Simulation summary

Pb4Sn5Si in R3m, No. 160 by AM05 → formation energy 0.2 eV/atom
Sb5AlP6 in Pm, No. 6 by DFT-PBE → formation energy 0.0 eV/atom